Computed values

O₃(ads) on a-HfO₂, OH site density 6.7 /nm², coverage 0.84 per nm², intact by HSE06-D3//r2SCAN+rVV10 (remark: not checked against measurements; the gap nearly closes, so it's sensitive to the cell and method; one small patch, and a learned potential made the glass) → E_ad (negative values indicate attraction to the surface) -0.28 eV
bare Co(0001), reaction Mo(MeCp)(CO)2(NO) → Mo(MeCp)(CO)2* + NO* (Mo(MeCp)(CO)2(NO) = dicarbonyl(methylcyclopentadienyl)(nitrosyl)molybdenum), 0.84 nm² cell by r2SCAN+rVV10 (remark: other bonds change too) → d_TS(Mo–N) of the bond cleaved in the reaction 2.81 angstrom, lower limit of the transition-state imaginary frequency 65 cm⁻¹
a-In-Ga-Zn-O (In:Ga:Zn = 2:2:1) containing an H_i defect, mean over samples by r2SCAN + transition-state theory (remark: a learned potential made the glass; the activation energy is too high, to judge by measurements) → log10 D (cm²/s) at 100 °C, q = +1 -17.9, log10 D (cm²/s) at 200 °C, q = +1 -14.5, log10 D (cm²/s) at 300 °C, q = +1 -12.2, log10 D (cm²/s) at 400 °C, q = +1 -10.6
interstitial hydrogen in amorphous indium zinc oxide (In:Zn = 1:1), mean over samples by HSE06 (relaxed in HSE06) (remark: a learned potential made the glass; not checked against measurements; the RPA puts such levels lower in energy) → level depth E_C − ε(+1/-1) with each charge at its own most stable site (charge -1 limited to the hydride form) -1.08 eV
pristine Al(111), Mo atom (in Cl2MoO; bonded to O and 2 Cl, and to 3 Al of the surface) of the adsorbed product of the step MoO2Cl2 → MoOCl2* + O*, coverage 0.91 per nm² by PBEsol ΔSCF on r2SCAN+rVV10 geometries (remark: not checked against measurements; the product may have lower forms; about the mean of a spin-split line; less sure for a transition metal in a compound) → work-function-corrected Mo 3d5/2 BE shift (adsorbate-free surface Φ added) relative to Mo coordinated by 2 O and 2 Cl in gas-phase MoO₂Cl₂ -6.86 eV
the gas-phase dissociation BFI → BF + I by r2SCAN-D4//ωB97X-D3(BJ) (remark: not checked against measurements) → bond dissociation energy D_0 1.74 eV
gas-phase dissociative ionization e⁻ + SnH3(OSiMe3) → SnH3 + OSiMe3⁺ (rearranged) + 2 e⁻ by r2SCAN-D4//ωB97X-D3(BJ) (remark: not checked against measurements) → thermodynamic energy threshold E_thr at 0 K 9.96 eV
gaseous Ge(OH)⁻, triplet, anion of: hydroxogermanium by ωB97X-D3(BJ) → harmonic frequency 1 of 3 (lowest to highest) 531 cm⁻¹, harmonic frequency 2 of 3 (lowest to highest) 773 cm⁻¹, harmonic frequency 3 of 3 (lowest to highest) 3893 cm⁻¹
isolated neutral P–V atom pair, lowest electronic state found, spin-unrestricted by scalar-relativistic r2SCAN → N↑ − N↓ at 1.1 Å separation 4, N↑ − N↓ at 1.2 Å separation 4, N↑ − N↓ at 1.3 Å separation 4, N↑ − N↓ at 1.4 Å separation 4, N↑ − N↓ at 1.5 Å separation 2, N↑ − N↓ at 1.6 Å separation 2
missing O atom with 2 H atoms added, near the boundary of amorphous Al₂O₃ on amorphous InGaZnO₄, 2.5 Å into the amorphous InGaZnO4 from interface 2 by HSE06 (remark: one site in one model; shallow levels aren't counted; the passivant doesn't stay bonded at the defect; includes a wider rearrangement of the stack) → energetically favored charge state with the Fermi level at the top of the valence band of amorphous InGaZnO₄ 4 e, stable charge q with the Fermi energy at the amorphous InGaZnO₄ conduction-band edge 2 e
CCHCHCHC(C)CHC* → CCHC(C)CHCHCC* + H* on Ru(0001) already carrying 3.9 × 10¹⁴ CO/cm², 1.02 nm² cell by RPBE//rev-vdW-DF2 (remark: the barrier may be too high, as the path starts above the reactants' lowest state) → transition-state energy relative to the adsorbed reactant 1.66 eV, activation energy of the reverse reaction from the separately adsorbed products 1.08 eV, ΔΔE_TS (covered − clean, each vs. gas phase) 0.82 eV
gas-phase reaction between TiBr₄ and SiCl₂ yielding the insertion product Ti(SiBrCl₂)Br₃ by ωB97X-D3(BJ) → Ti–Br interatomic distance for the bond that reacts in the first reactant 2.30 angstrom, Mayer bond order of the reacting Ti-Br bond in the first reactant 1.24, q(Ti) (Hirshfeld, reactant 1) 0.30 e